DFT results

Ni5LiP [P4/mmm, tetragonal]
functional: DFT (r2SCAN)
mean atomic volume: 11.1 A^3/atom

SrPbTe2 [P4/mmm, tetragonal]
functional: WC
mean atomic volume: 34.8 A^3/atom